Simulation summary

B11 CuTi
functional: BLYP
density of states within about 0.2 eV of the Fermi energy: 0.624 states/eV per atom
average band velocity magnitude at E_F: 3.834 10⁵ m/s

Fe2OS (#187), 10 GPa
functional: DFT-r2SCAN
density of states within about 0.2 eV of the Fermi energy: 0.731 states/eV per atom
spin polarization near the Fermi level: -24.02 %
maximum spin magnetic moment on a single atom: 2.436 μB

SSeTe2Zr2 (#156), under +6.75% shear between [11-20] and [1-100]
functional: PBE+D3(BJ)
density of states within about 0.2 eV of the Fermi energy: 0.224 states/eV per atom
E_strain: 12.26 meV/atom
shear stress: 2.229 GPa

O4TaTi (#65), at the lattice parameters of YTaO4
functional: DFT-r2SCAN
density of states within about 0.2 eV of the Fermi energy: 0.285 states/eV per atom
spin polarization near the Fermi level: 93.26 %
maximum spin magnetic moment on a single atom: 0.830 μB

CoNiGeSi (Pm)
functional: DFT-PBEsol
density of states within about 0.2 eV of the Fermi energy: 0.362 states/eV per atom

Se4SnW (#10), 1 GPa
functional: optB88-vdW
density of states within about 0.2 eV of the Fermi energy: 0.349 states/eV per atom

AlSb (aluminium antimonide) (#119)
functional: DFT-PBEsol
density of states within about 0.2 eV of the Fermi energy: 0.388 states/eV per atom
average band velocity magnitude at E_F: 11.66 10⁵ m/s
energy difference ΔE with respect to the wurtzite phase: 160.3 meV/atom

As4CLa4Ti (#187)
functional: optB86b-vdW
remark: doubtful
density of states within about 0.2 eV of the Fermi energy: 0.332 states/eV per atom

LiW (#51)
functional: WC
density of states within about 0.2 eV of the Fermi energy: 0.667 states/eV per atom
average band velocity magnitude at E_F: 4.463 10⁵ m/s

B2CoNi (P4/mmm)
functional: DFT-r2SCAN
density of states within about 0.2 eV of the Fermi energy: 0.332 states/eV per atom
average band velocity magnitude at E_F: 5.697 10⁵ m/s
spin polarization near the Fermi level: 23.61 %
maximum spin magnetic moment on a single atom: 0.723 μB

As2PTlZn3 (#187)
functional: SCAN
density of states within about 0.2 eV of the Fermi energy: 0.436 states/eV per atom

delta-titanium mononitride
functional: SCAN
density of states within about 0.2 eV of the Fermi energy: 0.405 states/eV per atom